{"formula": "amorphous In-Ga-Zn oxide (In:Ga:Zn = 4:1:1)", "case": "O atom (bonded to 2 In and 2 Ga; 2.82 Å from the defect) at interstitial H (charge -1; as H on metal; nearest metals Zn at 1.8 Å, In at 1.8 Å, Zn at 3.2 Å, Ga at 3.4 Å and Ga at 3.7 Å)", "xc": "HSE06 on r2SCAN geometries", "remark": "such values missed their lab check; a learned potential made the glass; usually not the lowest form at this charge; includes a lasting rearrangement of the glass", "¹⁷O quadrupole coupling constant (C_Q) [MHz]": -3.86}
{"formula": "bulk GaN (P63mc) in which calcium occupies 6.25% of the gallium positions (impurity density 2.7×10²¹ cm⁻³)", "case": "without spin-orbit coupling, periodic arrangement of neutral dopant atoms, undoped bulk r2SCAN cell dimensions", "xc": "HSE06 on r2SCAN geometries", "remark": "not checked against measurements", "shift of the conduction band minimum on doping, referenced to the host atomic cores [eV]": 0.111, "CBM spectral weight [%]": 94, "Ca character of the CBM [%]": 0.4, "conduction-band-edge spin splitting ΔE_c (minority − majority) [eV]": 0.029}